Computed values

## InGaZnO4 quenched into the amorphous state at 270 K ps⁻¹, Ga atom (bonded to 4 O; 3.87 Å from the defect) at interstitial H (charge +1; as a hydroxyl; nearest metals Ga at 2.3 Å, Ga at 2.7 Å, Zn at 2.7 Å, In at 2.8 Å and Zn at 3.0 Å)
r2SCAN results
remark: such values missed their lab check; a learned potential made the glass
NQCC C_Q for Ga-71: -13.6 MHz
η_Q: 0.88

## α-cristobalite SiO2(101) with 4.9 single silanols per nm², band of the O-H stretch of weakly hydrogen-bonded OH bonded to Hf and Si (one mode per cell) at the reacting site after the step Hf-O-H* + HfCl4 → Hf-O-HfCl3* + HCl (earlier: HfCl4 binds at O-H and loses Cl as HCl, then H2O replaces the grafted group's Cl with OH, releasing HCl (three times)), 1.6 nm² cell
rev-vdW-DF2 results
remark: not checked against measurements; the product may have lower forms
absolute IR intensity A per cell (E-field perpendicular to the surface): 0.2 km/mol

## single Au adatom on Si(111), with one CH3 on each top Si atom, unreacted adsorbed state
PBEsol results
remark: the same calculation in r2SCAN+rVV10 missed its lab check; may include a change of the surface itself
E_b = E_slab + E_atom − E_slab+atom: 0.48 eV

## RuF4/Ru(0001) adsorption system
RPBE//rev-vdW-DF2 results
remark: the same calculation in rev-vdW-DF2 missed its lab check; some starts fell apart, so it may be short-lived
ΔE_ads (negative for stable adsorption): -2.42 eV
energy of formation from Ru(s), HF(g) and H2(g): 1.15 eV

## oxygen vacancy near the a-Al2O3/a-In3GaZn2O8 interface, d = 1.4 Å from interface 2 into a-In3GaZn2O8, first shell 1 Ga / 2 In / 1 Zn, E_F = E_V (a-In3GaZn2O8), μ ref. O2 molecule
HISS results
remark: one site in one model; not converged with the cell's size; a lower structure may be missing; not checked against measurements
defect formation energy in charge state +2: -1.60 eV

## HfO2 (Pca2_1), point defect Ag_Hf
r2SCAN with HSE06 band edges results
remark: less sure for a partly filled d or f shell; the host's gap may be too narrow
(0/-1) CTL above the VBM: 1.34 eV
(0/-1) CTL below the CBM: 4.74 eV
(-1/-2) CTL above the VBM: 2.00 eV
(-1/-2) CTL below the CBM: 4.08 eV
(-2/-3) CTL above the VBM: 3.03 eV
(-2/-3) CTL below the CBM: 3.06 eV

## Mo(110) (clean surface), reaction nPrCOOH → C4H7O* + O* + H* (in which further bonds part too; nPrCOOH = butanoic acid), lateral cell area: 1.12 nm²
rev-vdW-DF2//r2SCAN+rVV10 results
remark: r2SCAN+rVV10 missed its lab check on barriers
activation barrier from the adsorbed state: 0.46 eV
energy of the transition state with respect to the separated reactants: -1.33 eV